First-principles data

amorphous InGaZnO4 (cooled at 3 K/ps), Zn atom (bonded to 4 O; 3.71 Å from the defect) at an O vacancy (charge 0; the missing O was bonded to 3 In and 1 Zn; nearest metals In at 1.4 Å, In at 2.0 Å, In at 2.7 Å, Zn at 2.7 Å and Ga at 3.1 Å); r²SCAN (remark: such values missed their lab check; a learned potential made the glass; it may ionize in a larger cell); C_Q (e²qQ/h) of ⁶⁷Zn 17.1 MHz; quadrupole asymmetry parameter η 0.86